According to r2SCAN+U, GeMoO$_5$ (#63) has a bulk modulus of 217 GPa.
According to DFT (r2SCAN), MgHfWN4 (P4122) has a bulk modulus of 203 GPa.
At the DFT (r2SCAN) level, Cs$_6$Cu$_{12}$ScTi$_2$Mo$_2$ReTe$_8$Se$_{12}$S$_4$ (#5) shows a bulk modulus of 19 GPa.
According to DFT-PBEsol, A15 trichromium silicide has a bulk modulus of 267 GPa.
According to DFT (r2SCAN), NaAlGe$_2$P$_4$ (#82) has a bulk modulus of 70 GPa.
At the r2SCAN+rVV10 level, Sr$_2$Ir$_3$O$_8$ (#12) shows a bulk modulus of 133 GPa.
At the DFT (LDA) level, Sr$_3$CuZn$_2$Si$_3$ (#63) shows a bulk modulus of 64 GPa.
At the r2SCAN+rVV10 level, Zn9P2Se6 (Imm2) shows a bulk modulus of 68 GPa.
According to DFT (r2SCAN), Nb$_5$Ge$_4$ (#193) has a bulk modulus of 182 GPa.
According to DFT (r2SCAN), K$_7$CuSi$_8$ (#205) has a bulk modulus of 21 GPa.
According to DFT (r2SCAN), Magnéli phase V$_8$O$_{15}$ has a bulk modulus of 204 GPa.
At the r2SCAN+U+rVV10 level, Co$_4$(TeO$_6$)(TeO$_3$)$_2$ (#2) shows a bulk modulus of 62 GPa.
According to DFT (r2SCAN), Hf$_5$Au$_4$ (#139) has a bulk modulus of 149 GPa.
According to r2SCAN+rVV10, Li$_2$NbO$_3$ (#71) has a bulk modulus of 153 GPa.
According to r2SCAN+rVV10, Sc2(SeO3)3 (P63/m) has a bulk modulus of 26 GPa.
According to DFT (r2SCAN), Ca$_2$YB$_2$N$_4$Cl (#164) has a bulk modulus of 79 GPa.
According to r2SCAN+rVV10, Li$_3$Cd$_{28}$VSe$_{32}$ (#160) has a bulk modulus of 46 GPa.
Measurements on BaF2 (Fm-3m) find a bulk modulus of 58.1 GPa (adiabatic). At the DFT (r2SCAN) level, BaF2 (P-62m) shows a bulk modulus of 68 GPa.
According to DFT (r2SCAN), MgPt$_5$Si (#123) has a bulk modulus of 212 GPa.
At the r2SCAN+rVV10 level, Ga17O21N3 (Cm) shows a bulk modulus of 205 GPa.
At the r2SCAN+rVV10 level, In$_4$SiTe$_3$Se (#205) shows a bulk modulus of 33 GPa.
At the r2SCAN+rVV10 level, GeOsSe (#31) shows a bulk modulus of 162 GPa.
According to DFT (r2SCAN), TiCoRu2Al2 (P-3m1) has a bulk modulus of 216 GPa.
At the r2SCAN+rVV10 level, pyrochlore holmium stannate shows a bulk modulus of 196 GPa.